Calculated properties

When sinoite (disilicon dinitride oxide) is calculated with GW (G₀W₀@r2SCAN), the computed widest gap near the Fermi level is 7.264 eV and the computed gap between filled and empty levels is 7.264 eV.
We ran PBEsol+D3 on cubic LiMgAs (space group F-43m, cubic) and found that its volume is 19 Å³/atom.
When a neutral H vacancy (6-fold site) in Cs3PdH5 (space group P4/mbm) (36-atom cell, from the pure elements) is calculated with DFT-PBEsol, the defect formation energy is 0.9 eV.
We ran DFT (LDA) on a (001) film of YAgS2 (about 12 Å thick (on the ordered crystal's own axes), with Te for the outermost S) and found that its ionization energy is 5.7 eV.
When rhombohedral YLuO₃(11-20) (space group R3c, rhombohedral) (5.7 Å thick film) is calculated with WC (remark: doubtful: it includes the strain energy of another functional's geometry), the surface energy is 1.2 J/m2.
We ran M11 on Ge_{Ga} (next to 4 P) in rhombohedral Ga₃Al₄P₆As (space group R3m, rhombohedral) (1 in every 9 substituted) (remark: doubtful) and found that its net spin moment of the cell is 0.500 μB and its largest spin moment on one atom is 0.038 μB.
We ran DFT (LDA) on cubic PdPS (palladium phosphide sulfide) (space group P2₁3, cubic) (remark: doubtful: it includes the strain energy of another functional's geometry) and found that its energy of formation is -0.5 eV/atom.
When cubic BaSrSnBiO₆ (space group F-43m, cubic) is calculated with DFT-r2SCAN, the density is 7.097 g/cm³, the mean distance to the nearest neighbour is 2.254 Å, the lattice constant a is 8.467 Å, the mean distance from Ba to its 12 nearest neighbours is 2.994 Å and the mean distance from Sr to its 12 nearest neighbours is 2.994 Å.
When tetragonal Ca₂LaCu (space group P4mm, tetragonal) is calculated with PET-MAD-S 1.6 (machine-learned potential) (remark: without LO-TO splitting), the top optical phonon is 161 cm-1.
We ran HISS on Co_{Ni} (next to 4 Ni and 8 Pt) in monoclinic NiPt (space group C2/m, monoclinic) (1 in every 16 substituted) (remark: doubtful: the cells may be in different spin or electronic states, so their differences needn't come from the stated change) and found that its density of states within about 0.4 eV of the Fermi level is 0.298 states/eV per atom, its spin polarisation near the Fermi level is -18.46 %, its net spin moment of the cell is 20.75 μB and its largest spin moment on one atom is 2.459 μB.
When orthorhombic V₄WRu (space group Cmmm, orthorhombic) is calculated with DFT-HSE06, the density of states within about 0.2 eV of the Fermi level is 0.392 states/eV per atom.
We ran vdW-DF on a neutral Rb interstitial in RbTlClBr (space group P4/mmm) (32-atom cell, from the pure elements) (remark: doubtful: it includes the strain energy of another functional's geometry) and found that its defect formation energy is 1.2 eV.
When tetragonal InSb₂AlAs₄ (space group I-4, tetragonal) is calculated with TM (remark: doubtful: it includes the strain energy of another functional's geometry), the energy of formation is 0.2 eV/atom.
We ran HSE06@PBE on Al substituting for Y in YAuO2 (space group P63/mmc) (1 in 8) and found that its computed widest gap near the Fermi level is 2.719 eV and its computed gap between filled and empty levels is 2.719 eV.
We ran DFT-r2SCAN on rhombohedral Ca₄Au₂Ge(10-11) (space group R-3m, rhombohedral) (8.6 Å thick film) and found that its density of states within about 0.2 eV of the Fermi level is 0.348 states/eV per atom.
When Zr_{Ti} (8-fold site) in hexagonal Ti₅Ge₃O (space group P6₃/mcm, hexagonal) (1 in every 20 substituted) is calculated with DFT-HSE06, the density of states within about 0.4 eV of the Fermi level is 0.382 states/eV per atom.
When the (11-20) surface of Sc4InGaN2 (space group P-6m2) (6.4 Å film) is calculated with DFT (LDA) (remark: doubtful: it includes the strain energy of another functional's geometry), the surface energy is 1.6 J/m2.
We ran PET-OMAD-S (machine-learned potential) on neutral Zn_{Sc} in cubic MgScCuZn (space group F-43m, cubic) (32-atom supercell, referenced to the pure elements) and found that its defect formation energy is 1.5 eV.
We ran DFT (LDA) on orthorhombic La₂IrGe₃ (space group Fmmm, orthorhombic) and found that its density of states within about 0.4 eV of the Fermi level is 0.502 states/eV per atom.
When monoclinic TiIn₇As₅Sb₃ (space group Cm, monoclinic) (mid pair) is calculated with DFT-HSE06 (remark: doubtful: it includes the strain energy of another functional's geometry), the interaction energy of the pair (negative for attraction) is 0.146 eV.
When Ge_{Si} (next to 2 Hf, 2 Mo and 2 Pt) in monoclinic HfMoPt₄Si₆ (space group Pm, monoclinic) (1 in every 12 substituted) is calculated with OFR2, the density of states within about 0.4 eV of the Fermi level is 0.286 states/eV per atom.
When tetragonal In₅Ga₃Te₈ (space group I4/mmm, tetragonal) is calculated with DFT-PBEsol, the density of states within about 0.4 eV of the Fermi level is 0.398 states/eV per atom.
We ran r2SCAN+rVV10 on neutral Te_{Ti} in hexagonal MoTiTe₄ (space group P-6m2, hexagonal) (supercell of 24 atoms) and found that its density of states within about 0.4 eV of the Fermi level is 0.291 states/eV per atom.
We ran DFT-r2SCAN on a neutral Ba vacancy (site 2 of 2) in Ba3ZrTi2O9 (space group Amm2) (30-atom cell, from the pure elements) and found that its defect formation energy is 10.1 eV.